## scandium aluminum nitride Sc4AlN3 [P63/mmc], Ga_Al center, dopant: Ga, 25%
DFT (r2SCAN) results
average DOS within approximately ±0.4 eV of the Fermi level: 0.228 states/eV per atom

## Mg2Zn3Te5 [I-4m2], (100) surface, 4.4 Å film
DFT (PBEsol) results
electron affinity: 3.21 eV

## La6CN2 [P-1], (100) surface plane, 10.7 Å thick film
DFT (r2SCAN) results
work function Φ: 2.40 eV

## orthorhombic BaSi2, Re_Si center (site 2 of 3), 1 of 16 replaced
DFT (r2SCAN) results
total spin magnetic moment of the cell: 1.081 Bohr magnetons
maximum local spin moment: 0.731 Bohr magnetons

## A15 Ta3Pt
DFT (PBEsol) results
formation energy: -0.42 eV per atom

## SrRuTeO6 [P312], neutral O vacancy, 27-atom cell, from the pure elements
DFT (PBEsol) results
defect formation energy: 2.83 eV

## Mg-Ag-Ga compound MgAg5Ga6 [C2/m], (010) surface plane, 8.8 Å thick film
DFT (LDA) results
work function Φ: 4.55 eV

## V3PO7, (11-20) slab, thickness: approx. 8 Å, indexing: ordered cell
DFT (PBEsol) results
work function Φ: 4.22 eV

## Fe-Rh compound FeRh4 [I4/mmm], Co_Fe center, 1 of 5 replaced
DFT (PBEsol) results
remark: not the ground state
average DOS within approximately ±0.4 eV of the Fermi level: 1.326 states/eV per atom
spin polarisation in the vicinity of the Fermi level: 2.79 %
total spin magnetic moment of the cell: 11.89 Bohr magnetons
maximum local spin moment: 2.520 Bohr magnetons

## scandium cadmium zinc oxide Sc4CdZnO8 [F-43m], V_Sc^0 center, 28-atom cell, chemical potentials of the pure elements
hybrid DFT (HSE06) results
remark: doubtful: it includes the strain energy of another functional's geometry
defect formation energy: 14.65 eV

## LaRh2Si2N [I4/mmm], (100) surface, 6.0 Å film
DFT (PBEsol) results
surface formation energy: 1.97 J/m2

## niobium copper telluride NbCuTe2 [P21/m], (010) surface plane, 3.8 Å thick film
r²SCAN+SOC results
remark: doubtful: it includes the strain energy of another functional's geometry
surface formation energy: 0.52 J/m2

## Co-Ru-Ni-Cu compound Co5RuNi6Cu3 [P31m]
hybrid DFT (HSE06) results
net spin moment: 1.13 Bohr magnetons per atom

## anti-ReO3-type Na3N, V_Na^0 center, supercell size: 32 atoms, chemical potential limit: N-rich
DFT (LDA) results
defect formation energy: 2.07 eV

## nickel niobium phosphide NiNbP2 [P63/mmc]
PET-OMat-S (machine-learned potential) results
lowest zone-center optical phonon frequency (negative if imaginary): 113.8 cm⁻¹

## Sc3NiAl3Si2 [P-62m]
vdW-DF2 results
remark: doubtful: it includes the strain energy of another functional's geometry
formation energy: -0.63 eV per atom